Calculated properties

| Formula | Space group | System | Method | Remark | Formation enthalpy [eV per atom] |
|---|---|---|---|---|---|
| Hf2FeZn | P4/mmm | - | PET-OMat-S (machine-learned potential) | - | -0.3 |
| Ti2WRu3Si3 | Amm2 | - | OFR2 | doubtful: it includes the strain energy of another functional's geometry | -0.6 |
| CHN5Te3 | Cc | - | r2SCAN+D3(BJ) | - | 0.5 |
| V5IrSi2 | P-4m2 | - | r2SCAN | - | -0.6 |
| Y4PtGa3 | Imm2 | - | optB88-vdW | doubtful: it includes the strain energy of another functional's geometry | -0.8 |
| Ga5Al2N7 | Imm2 | Imm2 order with 29% unlike pairs | PBEsol | - | -0.9 |
| Nb3TiC2N2 | P3m1 | - | PET-OMat-S (machine-learned potential) | - | -0.9 |
| ScTiN2 | P4/mmm | - | RPA@r2SCAN | - | -1.9 |
| RbKPb2As2 | P3m1 | - | r2SCAN | - | -0.5 |
| HfFe6Ir | P4/mmm | - | PBEsol | - | -0.1 |
| WFeIr2 | P4/mmm | - | RPA@PBEsol | doubtful: it includes the strain energy of another functional's geometry | -0.2 |
| Ga3AlPAs3 | Pmm2 | - | r2SCAN | - | -0.5 |